Calculated properties

rev-vdW-DF2 predicts that Rh(211) slab with adsorbed atomic N has a smallest bond length between N of the adsorbate and Rh of the surface of 1.88 Å.